Simulation summary

## 4Hc-TaSe2 in P63mc, W substituting for Ta (site 1 of 2), 1 in 12
HSE06+D3(BJ) results
density of states N(E) averaged over approximately E_F ± 0.4 eV: 0.528 states/eV per atom

## YCu3Al2 in P6/mmm, neutral N interstitial, 36-atom cell
r2SCAN-L results
density of states N(E) averaged over approximately E_F ± 0.4 eV: 0.412 states/eV per atom

## Al7La3Mg2 in R-3m, No. 166
HSE12s+SOC results
density of states N(E) averaged over approximately E_F ± 0.4 eV: 0.338 states/eV per atom

## Hf3N4Ta in Pmm2, No. 25
r2SCAN+D3(BJ) results
density of states N(E) averaged over approximately E_F ± 0.4 eV: 0.307 states/eV per atom